First-principles data

Ag2 Pd2 Zn1 (space group I4/mmm, #139) by optB86b-vdW -> average volume per atom 15.4 A^3/atom
Al4 C1 O3 S1 (space group Cmc21, #36) by DFT-HSE06 -> mean interatomic distance between sulfur and its 3 nearest neighbouring atoms 2.328 angstrom
Al4 As1 P2 Sb1 (space group R3m, #160), ε_biax = -1.5% in the (0001) plane by GFN1-xTB (tight binding) -> strain energy E_s 4.563 meV/atom, mean in-plane stress (negative in compression) -2.238 GPa
H2 Hf1 Te1 (space group I4mm, #107) by DFT-PBEsol -> second-order elastic constant C44 57.38 GPa, VRH Poisson's ratio 0.209, longitudinal sound speed in the polycrystalline material 4.388 km s⁻¹, transverse sound velocity v_t of the polycrystalline aggregate 2.661 km s⁻¹, θ_D^el 359.0 K, hole eff. mass (directional harmonic avg.) 0.742 m_e
Cd1 Cu2 Ge1 S3 Se1 (space group Cm, #8) by DFT-HSE06 -> calculated electronic band gap 1.46 eV
Cu1 Sc1 Te2 (space group I-42d, #122) by PET-MAD-S 1.6 (machine-learned potential) -> E_form -0.76 eV per atom
Cu1 N1 Sr1 (space group P42/mmc, #131) by DFT-PBEsol (remark: without LO-TO splitting) -> top zone-centre optical mode 649 cm⁻¹
CrB-type YGe, ε_biax = +1.6% in the (001) plane by PET-OMAD-S (machine-learned potential) -> strain energy E_s 5.347 meV/atom, mean in-plane stress (negative in compression) 2.420 GPa